DFT results

## In₂PAs (space group I4̄2d, #122), (110) surface plane, 6.3 Å film
HSE06@PBE results
ionization energy: 5.4 eV

## Al₂GaAs₂Sb (space group Cm, #8)
DFT (PBE) results
mean electron mass: 0.06 m_e

## Al₂CTe (space group R3m, #160)
r2SCAN+D3(BJ) results
mean electron mass: 0.31 m_e

## Al₄InYGa₄N₁₀ (space group Pm, #6)
DFT (PBE) results
remark: doubtful: it includes the strain energy of another functional's geometry
energy of mixing from Ga2InAl2N5 and Ga2YAl2N5 in the R3m structure: -17.74 meV/atom

## ilmenite-type SnMgO₃ (space group R3̄, #148)
HSE06 hybrid DFT results
computed band gap: 4.1 eV
experimental value: SnMgO3 (phase not stated): optical gap 3.38 eV (film, direct allowed, spray-deposited from 1:1 Mg:Sn solution, annealed at 500 C, Tauc plot)

## Sn₄PbSe₅ (space group I4/mmm, #139), (110) surface plane, 12.0 Å film
r2SCAN+rVV10 results
electron affinity: 3.5 eV

## MnCrAs₂ (space group Pmc2₁, #26), (010) surface plane, 12.2 Å film
DFT (PBEsol) results
net moment: 0.9 μB/atom

## tetragonal CdCu₂GeSe₄, neutral germanium vacancy defect, 32-atom cell
r2SCAN meta-GGA results
remark: doubtful: the moment doesn't fit the electron count, so bands are partly filled on this k-mesh
net spin moment of the cell: 0.528 μB
largest spin moment on one atom: 0.028 μB

## Ga₃AlAs₄ (space group Pm3̄m, #221)
DFT (PBE) results
volume: 19 Å³/atom

## SnGeO₄ (space group Cmmm, #65), (100) surface plane, 6.5 Å film
DFT (PBE) results
surface energy: 0.8 J/m2

## TiMoN2 (space group P-6m2)
PET-MAD-S 1.6 (machine-learned potential) results
lowest optical phonon at the zone centre (negative if imaginary): 192.0 cm⁻¹

## MoTiSi₂ (space group P2₁/m, #11), (010) surface plane, 7.9 Å film
DFT-LDA results
mean distance to the nearest neighbour: 2.446 Å
distance between the film's outermost nuclei: 6.150 Å
shortest distance between two atoms: 2.370 Å

## MoW₂S₄Se₂, freestanding sheet
DFT (PBE) results
remark: doubtful
ionization energy: 5.9 eV

## TiSi (space group Cmmm, #65), (010) surface plane, 12.7 Å film
DFT (PBE) results
surface energy: 1.1 J/m2

## Al₃Ga₂Sc₃N₈ (space group Pm, #6)
r2SCAN meta-GGA results
energy of formation: -1.5 eV/atom

## reidite (ZrSiO₄), neutral zirconium vacancy defect, 24-atom cell, from the pure elements
DFT (PBE) results
defect formation energy: 16.5 eV